Simulation summary

[DFT (r2SCAN)] an extra Ru atom in amorphous HfAl2O5, charge +3, Fermi level at mid-gap, mean over cells' lowest sites (remark: not checked against measurements; a learned potential made the glass; the glass settled further in some cells): solution energy relative to bulk Ru = 3.52 eV, solution energy relative to an isolated Ru atom = -2.75 eV